- amorphous InGaZnO4 of low density (4.75 g/cm³), Ga atom (bonded to 5 O; 3.78 Å from the defect) at interstitial H (charge +1; as a hydroxyl; nearest metals Ga at 2.4 Å, In at 2.6 Å, Zn at 2.8 Å, Ga at 3.2 Å and Zn at 3.3 Å): r²SCAN (remark: not checked against measurements; a learned potential made the glass; without the cell's charged background, about 0.2 eV higher per unit of positive charge; with the core hole its sign may differ) initial-state contribution to the Ga 1s binding energy shift from the average over Ga atoms in the defect-free film -0.34 eV, initial-state Ga 1s core-level shift (CLS) from the same atom's binding energy in the pristine structure 0.12 eV
- amorphous Ga2O3, Ga atom (bonded to 6 O; 2.55 Å from the defect) at interstitial H (charge -1; as a hydroxyl; nearest metals Ga at 2.3 Å, Ga at 2.5 Å, Ga at 2.6 Å, Ga at 2.9 Å and Ga at 3.2 Å): r²SCAN (remark: not checked against measurements; a learned potential made the glass; metals trap two of the electrons, and in HSE06 such forms are almost never as stable as charge +1; includes a lasting rearrangement of the glass; without the cell's charged background, about 0.2 eV higher per unit of positive charge; with the core hole its sign may differ) initial-state contribution to the Ga 1s binding energy shift from the average over Ga atoms in the defect-free film -0.38 eV, initial-state Ga 1s core-level shift (CLS) from the same atom's binding energy in the pristine structure 0.12 eV
- amorphous indium-gallium oxide (1:5 In:Ga), Ga atom (bonded to 4 O; 2.72 Å from the defect) at interstitial H (charge -1; as a hydroxyl; nearest metals Ga at 2.5 Å, In at 2.6 Å, Ga at 2.7 Å, Ga at 3.0 Å and Ga at 3.1 Å): r²SCAN (remark: not checked against measurements; a learned potential made the glass; metals trap two of the electrons, and in HSE06 such forms are almost never as stable as charge +1; without the cell's charged background, about 0.2 eV higher per unit of positive charge; with the core hole its sign may differ) initial-state contribution to the Ga 1s binding energy shift from the average over Ga atoms in the defect-free film -0.41 eV, initial-state Ga 1s core-level shift (CLS) from the same atom's binding energy in the pristine structure -0.08 eV
- amorphous indium gallium zinc oxide with an atomic ratio of In:Ga:Zn = 1:2:1, Ga atom (bonded to 4 O; 2.12 Å from the defect) at an O vacancy (charge +2; the missing O was bonded to 1 In and 2 Ga; nearest metals In at 1.8 Å, Ga at 2.1 Å, Ga at 2.9 Å, Zn at 3.2 Å and Ga at 3.3 Å): r²SCAN (remark: not checked against measurements; a learned potential made the glass; without the cell's charged background, about 0.2 eV higher per unit of positive charge; with the core hole its sign may differ) initial-state contribution to the Ga 1s binding energy shift from the average over Ga atoms in the defect-free film 0.38 eV, initial-state Ga 1s core-level shift (CLS) from the same atom's binding energy in the pristine structure 0.34 eV
- amorphous In-Ga-Zn oxide (In:Ga:Zn = 1:3:2), Ga atom (bonded to 4 O; 2.39 Å from the defect) at interstitial H (charge -1; as H on metal; nearest metals Ga at 1.6 Å, Ga at 2.4 Å, Zn at 2.4 Å, Ga at 2.8 Å and Zn at 2.9 Å): r²SCAN (remark: not checked against measurements; a learned potential made the glass; usually not the lowest form at this charge; includes a lasting rearrangement of the glass; without the cell's charged background, about 0.2 eV higher per unit of positive charge; with the core hole its sign may differ) initial-state contribution to the Ga 1s binding energy shift from the average over Ga atoms in the defect-free film 0.07 eV, initial-state Ga 1s core-level shift (CLS) from the same atom's binding energy in the pristine structure 0.20 eV
- amorphous indium gallium zinc oxide with an atomic ratio of In:Ga:Zn = 2:1:2, Ga atom (bonded to 4 O; 3.36 Å from the defect) at interstitial H (charge -1; as H on metal; nearest metals Zn at 1.5 Å, Zn at 1.9 Å, Zn at 2.3 Å, In at 2.7 Å and Zn at 3.3 Å): r²SCAN (remark: not checked against measurements; a learned potential made the glass; usually not the lowest form at this charge; includes a lasting rearrangement of the glass; without the cell's charged background, about 0.2 eV higher per unit of positive charge; with the core hole its sign may differ) initial-state contribution to the Ga 1s binding energy shift from the average over Ga atoms in the defect-free film -0.03 eV, initial-state Ga 1s core-level shift (CLS) from the same atom's binding energy in the pristine structure 0.04 eV
- amorphous gallium-zinc oxide (5:1 Ga:Zn), Ga atom (bonded to 4 O; 2.60 Å from the defect) at interstitial H (charge +1; as a hydroxyl; nearest metals Ga at 2.4 Å, Ga at 2.6 Å, Ga at 2.6 Å, Ga at 2.8 Å and Ga at 3.4 Å): r²SCAN (remark: not checked against measurements; a learned potential made the glass; includes a lasting rearrangement of the glass; without the cell's charged background, about 0.2 eV higher per unit of positive charge; with the core hole its sign may differ) initial-state contribution to the Ga 1s binding energy shift from the average over Ga atoms in the defect-free film 0.19 eV, initial-state Ga 1s core-level shift (CLS) from the same atom's binding energy in the pristine structure 0.21 eV
- amorphous indium-gallium oxide (1:1 In:Ga), Ga atom (bonded to 5 O; 3.96 Å from the defect) at interstitial H (charge -1; as H on metal; nearest metals Ga at 1.7 Å, In at 2.0 Å, In at 2.7 Å, Ga at 3.0 Å and In at 3.6 Å): r²SCAN (remark: not checked against measurements; a learned potential made the glass; usually not the lowest form at this charge; without the cell's charged background, about 0.2 eV higher per unit of positive charge; with the core hole its sign may differ) initial-state contribution to the Ga 1s binding energy shift from the average over Ga atoms in the defect-free film -0.20 eV, initial-state Ga 1s core-level shift (CLS) from the same atom's binding energy in the pristine structure 0.08 eV